compound & space group & theory & compression modulus [GPa] \\
\hline
Co$_2$PdNi$_3$ & No. 10 & MACE-MPA-0 (machine-learned potential) & 201 \\